First-principles data

Task: estimate the r²SCAN+rVV10 result for Sr<sub>4</sub>P<sub>2</sub>O(001)/Ba<sub>2</sub>ZnAs<sub>2</sub>(010).
Answer: interfacial work of separation 1.11 J m-2, minimum atom–atom distance between film and substrate 3.15 Å and dipole potential step across the interface 0.22 eV

Task: estimate the r²SCAN result for a-SiO<sub>2</sub>/largely crystalline HfO<sub>2</sub> with a layer of (Al,V)O<sub>x</sub>, Al:V = 75:25 (remark: a learned potential made the glass).
Answer: threshold voltage shift 0.284 V, additional thickness 2.327 Å and (E − E<sub>crystalline</sub> oxide) per cation 0.287 eV